| compound | system | functional | remark | stable defect charge at EF − EV = 0, with EV that of Si0.75Ge0.25 [e] | favored charge state under n-type-limit conditions, EF = EC of Si0.75Ge0.25 [e] |
|---|---|---|---|---|---|
| germanium vacancy (V_Ge) near the interface of SiO2 with (110)-oriented Si0.75Ge0.25 biaxially strained to match silicon | 8.7 Å deep in Si0.75Ge0.25 from interface 1, site coordinated by 2 Ge and 2 Si | HSE | one site in one model; shallow levels aren't counted | 0.00 | -2 |